DFT results

We ran DFT-r2SCAN on a neutral Hf vacancy (V_Hf) in Zr3HfN4 (Imm2) (32-atom supercell) and found that its density of states within about 0.4 eV of the Fermi level is 0.263 states/eV per atom.